## CdI2-type GeTe2
r2SCAN+D4 results
ρ_calc: 6.35 g/cm^3
DOS at EF: 0.61 per eV per atom

## BaZnOTe [R3m]
r2SCAN results
ρ_calc: 5.53 g/cm^3
decomposition energy (negative if stable): 34 meV/atom
cohesive energy Ec: 4.00 eV atom⁻¹

## iridium zinc germanide (Ir3Zn2Ge) [No. 129]
r2SCAN results
ρ_calc: 15.83 g/cm^3
decomposition energy (negative if stable): 18 meV/atom
cohesive energy Ec: 4.94 eV atom⁻¹
DOS at EF: 0.19 per eV per atom

## InO6Pb2Sb [No. 146]
r2SCAN results
ρ_calc: 9.00 g/cm^3
decomposition energy (negative if stable): 58 meV/atom
cohesive energy Ec: 4.28 eV atom⁻¹

## zirconium aluminum silicide (ZrAlSi) [No. 63]
r2SCAN results
ρ_calc: 4.79 g/cm^3
decomposition energy (negative if stable): 56 meV/atom
cohesive energy Ec: 5.26 eV atom⁻¹
DOS at EF: 0.46 per eV per atom

## scandium aluminum silicide (ScAl2Si2) [No. 164]
r2SCAN results
ρ_calc: 2.79 g/cm^3
decomposition energy (negative if stable): 60 meV/atom
cohesive energy Ec: 4.43 eV atom⁻¹
DOS at EF: 0.34 per eV per atom

## Cs4AgCl3 [P4/mmm]
r2SCAN+rVV10 results
ρ_calc: 4.34 g/cm^3
decomposition energy (negative if stable): 55 meV/atom
cohesive energy Ec: 2.98 eV atom⁻¹

## magnesium cobalt boride (MgCo2B2) [No. 65]
r2SCAN results
ρ_calc: 5.61 g/cm^3
decomposition energy (negative if stable): 52 meV/atom
cohesive energy Ec: 4.87 eV atom⁻¹
DOS at EF: 0.33 per eV per atom

## Tb-Mg-Pd compound Tb2MgPd [No. 225]
r2SCAN results
ρ_calc: 7.79 g/cm^3
decomposition energy (negative if stable): 138 meV/atom
DOS at EF: 0.44 per eV per atom

## Sr2CoSbO6 [Fm-3m], no spin
r2SCAN+U results
ρ_calc: 6.37 g/cm^3

## Li3CoF5 [P-1]
r2SCAN+U results
ρ_calc: 3.28 g/cm^3
decomposition energy (negative if stable): 40 meV/atom

## In3Ta3O6(BO3)2 [P31m]
r2SCAN+rVV10 results
ρ_calc: 6.87 g/cm^3
cohesive energy Ec: 6.45 eV atom⁻¹

## cesium rubidium sulfide (CsRbS) [No. 62]
r2SCAN+rVV10 results
ρ_calc: 3.82 g/cm^3
decomposition energy (negative if stable): -22 meV/atom
cohesive energy Ec: 2.84 eV atom⁻¹

## thorium chromium boride (ThCr2B6) [No. 71]
r2SCAN results
ρ_calc: 7.83 g/cm^3
decomposition energy (negative if stable): -6 meV/atom
cohesive energy Ec: 6.10 eV atom⁻¹
DOS at EF: 0.29 per eV per atom

## barium silver antimonide (BaAg4Sb2) [No. 65]
PBEsol results
ρ_calc: 8.11 g/cm^3
DOS at EF: 0.36 per eV per atom

## barium strontium thorium nitride (BaSrTh2N4) [No. 187]
r2SCAN+rVV10 results
ρ_calc: 8.24 g/cm^3
decomposition energy (negative if stable): 12 meV/atom
cohesive energy Ec: 6.04 eV atom⁻¹

## Hf2TiCS2 [R-3m]
r2SCAN results
ρ_calc: 8.95 g/cm^3
cohesive energy Ec: 6.62 eV atom⁻¹
DOS at EF: 0.28 per eV per atom

## AlSnO(BO3) [Pnma]
r2SCAN+rVV10 results
ρ_calc: 4.66 g/cm^3
decomposition energy (negative if stable): -22 meV/atom
cohesive energy Ec: 6.15 eV atom⁻¹

## Cs9Mo6Re5O40 [P1]
r2SCAN results
ρ_calc: 4.26 g/cm^3
decomposition energy (negative if stable): 35 meV/atom
cohesive energy Ec: 5.29 eV atom⁻¹

## Ba2BrN [No. 166]
r2SCAN+rVV10 results
ρ_calc: 5.32 g/cm^3
decomposition energy (negative if stable): -52 meV/atom
cohesive energy Ec: 4.18 eV atom⁻¹

## rubidium tungsten oxide (Rb2WO4) [No. 12]
r2SCAN results
ρ_calc: 4.86 g/cm^3
decomposition energy (negative if stable): -122 meV/atom
cohesive energy Ec: 5.34 eV atom⁻¹

## Cs3H3S2 [No. 12]
r2SCAN+rVV10 results
ρ_calc: 3.64 g/cm^3
decomposition energy (negative if stable): 68 meV/atom
cohesive energy Ec: 2.71 eV atom⁻¹

## lithium hydride (LiH) [No. 194]
r2SCAN results
ρ_calc: 0.81 g/cm^3
decomposition energy (negative if stable): 27 meV/atom
experiment: LiH (rock-salt, Fm-3m): density 0.77 g/cm³

## lanthanum palladium silicide (LaPd2Si2) [No. 139]
LDA results
ρ_calc: 7.77 g/cm^3
DOS at EF: 0.51 per eV per atom

## C15 ScIr2 [Fd-3m]
r2SCAN results
ρ_calc: 14.32 g/cm^3
decomposition energy (negative if stable): 37 meV/atom
cohesive energy Ec: 6.90 eV atom⁻¹
DOS at EF: 0.61 per eV per atom

## Cs5SiP3 [Pnma]
r2SCAN+rVV10 results
ρ_calc: 4.05 g/cm^3
decomposition energy (negative if stable): -72 meV/atom
cohesive energy Ec: 2.73 eV atom⁻¹

## TlS [R-3m]
r2SCAN+rVV10 results
ρ_calc: 7.94 g/cm^3
decomposition energy (negative if stable): 3 meV/atom
cohesive energy Ec: 3.04 eV atom⁻¹
DOS at EF: 0.07 per eV per atom
experiment: TlS (tetragonal, I4/mcm): density 7.62 g/cm³

## Ba-Au-Cd compound BaAu4Cd2 [No. 139]
r2SCAN results
ρ_calc: 12.39 g/cm^3
decomposition energy (negative if stable): -13 meV/atom
cohesive energy Ec: 3.05 eV atom⁻¹
DOS at EF: 0.25 per eV per atom

## lead indium zirconium sulfide (PbIn2Zr2S4) [No. 164]
r2SCAN+rVV10 results
ρ_calc: 5.61 g/cm^3
decomposition energy (negative if stable): 44 meV/atom
cohesive energy Ec: 4.79 eV atom⁻¹
DOS at EF: 0.49 per eV per atom

## CaP5 [P-1]
r2SCAN results
ρ_calc: 2.55 g/cm^3
cohesive energy Ec: 3.57 eV atom⁻¹
DOS at EF: 0.184 per eV per atom

## Mg-Rh-Al compound MgRh2Al [No. 225]
r2SCAN results
ρ_calc: 7.75 g/cm^3
decomposition energy (negative if stable): -12 meV/atom
cohesive energy Ec: 4.94 eV atom⁻¹
DOS at EF: 0.27 per eV per atom

## Hg-Pb-Sn compound Hg2PbSn [No. 123]
r2SCAN results
ρ_calc: 11.38 g/cm^3
cohesive energy Ec: 1.64 eV atom⁻¹
DOS at EF: 0.446 per eV per atom